First-principles data

compound & system & theory & remark & isotropic hyperfine coupling constant of ¹⁷⁷Hf [MHz] & axial part (A∥ − A$_{iso}$)/2 of the ¹⁷⁷Hf hyperfine tensor [MHz] \\
\hline
m-HfO$_{2}$ & $\mathrm{H_{i}}$-$\mathrm{H_{i}}$ associate, charge +1, spin 1/2, about C1 symmetry, nucleus: Hf with 7 O at 2.03 to 2.28 Å, 3.55 Å from the atom with the most spin & HSE06 hybrid DFT & hardly checked against measurements for such a metal; this charge is never the stable one; the orbital term is left out, and may be large; the isotropic part lacks core polarization & 11.9 & -0.39 \\